compound	space group	case	method	DOS within ~0.4 eV of E<sub>F</sub> [states/eV per atom]
Mg<sub>2</sub>ZnGa<sub>9</sub>	P4/mmm	-	HISS	0.297
Zr<sub>2</sub>PdNiCu<sub>2</sub>In<sub>2</sub>	P-4m2	substitutional Cd impurity at the Cu site (site 2 of 2), 1/8 substitution	DFT-PBEsol	0.387